Computed values

a constant relaxation time in r²SCAN with spin-orbit coupling run on 2H-MoTe2, temperature: 300, doping: 20 finished: n-type Seebeck coefficient S (CRTA, n = 10²⁰ cm⁻³, T = 300 K) = -204 μV K⁻¹, CRTA Seebeck coefficient α at a p-type carrier density of 10²⁰ cm⁻³ and 300 K = 210 μV K⁻¹